Crystal & Space group & System & Method & Remark & Electron affinity χ [eV] & measured \\
\hline
(11-20) rhombohedral ordered Sn0.5Ge0.5 surface & R-3m & 6.5 Å film, hydrogen-capped & DFT (LDA) & - & 4.05 & - \\
InGa2AlSb4 & P3m1 & (11-20) surface, 6.6 Å film & DFT (LDA) & - & 4.62 & - \\
MoSSe & - & 2D form & DFT-PBE & - & 4.09 & - \\
(010) monoclinic Al2GeSiO7 surface & Cm & 7.8 Å film & DFT-PBEsol & - & 4.52 & - \\
WMoS4 & Cm & sheet, 1 layer & PBE+D3(BJ) & - & 3.98 & - \\
tetradymite-type Sb2SeTe2 & - & 2D form, 2 layers & DFT-HSE06 & - & 4.27 & - \\
ordered GaTe0.5Se0.5 & - & 2D form & DFT-PBEsol & doubtful & 3.84 & - \\
(110) anatase-type ZrO2 surface & - & 7.0 Å film & DFT-PBE & - & 2.38 & ZrO2 (phase not stated): electron affinity 2.4 eV \\
(100) orthorhombic Rb2SnO2 surface & P212121 & 5.9 Å film & r2SCAN+D3(BJ) & - & 0.64 & - \\
3R-WS2 & R3m & sheet, 1 layer & HSE06@PBE & doubtful: the step to a band edge, which was taken from another method's bands, may not hold here & 3.34 & - \\
(11-20) trigonal ordered Cd0.5Hg0.5Te surface & P3m1 & 9.2 Å film & B3LYP+D4 & - & 3.58 & - \\
CdP2SnS6 & R-3 & sheet, 1 layer & DFT-r2SCAN & - & 3.70 & - \\
CuZnO2 & - & (110) film, about 8 Å thick ({110} on the underlying tetragonal axes), with Mg for the outermost Cu & DFT-r2SCAN & - & 3.51 & - \\
(0001) quartz-type GeO2 surface & - & 9.6 Å film & DFT-PBE & - & 4.93 & - \\
monoclinic BiSbS3 & Cm & 2D form, 1 layer & DFT-HSE06 & - & 4.74 & - \\
(110) B3 BeTe surface & - & 7.9 Å film & DFT-HSE06 & - & 3.26 & - \\
(10-10) 4H-SiC surface & - & 10.7 Å film, hydrogen-capped & HSE03 & - & 2.16 & - \\
(001) monoclinic AgP2 surface & P21/c & 10.9 Å film & r2SCAN+D4 & - & 5.06 & - \\
(10-10) 4H-ZnS surface & P63mc & 16.7 Å film & DFT-PBE & - & 4.01 & ZnS (phase not stated): electron affinity 3.82 eV (300 K) \\
(010) orthorhombic ordered Mg0.25Zn0.75O surface & Amm2 & 11.5 Å film & DFT (LDA) & doubtful: the cell's symmetry or starting geometry may have kept it from a lower structure & 6.19 & - \\
zinc-blende GaSb & F-43m & (110) surface, 8.8 Å film & DFT-PBE & - & 4.02 & electron affinity 4.06 eV (single crystal, (110) face, photoelectric threshold minus gap) \\
(010) monoclinic Cu2GeS3 surface & - & 17.0 Å film & r2SCAN+D3(BJ)-ATM & - & 4.44 & - \\
InGaSeTe & - & 2D form & PBE0@PBE & doubtful & 3.60 & - \\
PbCdTe2 & R3m & sheet, 1 layer & r2SCAN+D3(BJ) & doubtful & 4.37 & - \\
(111) Ge surface & - & 19.7 Å film, hydrogen-capped & DFT-PBE & - & 3.84 & - \\
(10-10) wurtzite CuCl surface & - & 13.2 Å film & DFT-PBE & - & 4.25 & - \\
CaF2 & Pnma & (010) surface, 8.9 Å film & DFT-PBEsol & - & 1.11 & - \\
alumotantite (AlTaO4) & - & (010) surface, 16.9 Å film & AM05 & - & 3.74 & - \\
In2SeS & P3m1 & sheet, 4 layers & PBE+D3(BJ) & doubtful & 4.66 & - \\
(11-20) rhombohedral SnGeSeTe surface & R3m & 8.5 Å film & MS2 & - & 4.10 & - \\
(010) orthorhombic BGaAlP3 surface & Imm2 & 3.6 Å film & revPBE+D3(BJ) & - & 3.86 & - \\
rhombohedral Hf2N2ClBr & R3m & 2D form, 1 layer & r2SCAN+rVV10 & doubtful & 4.16 & - \\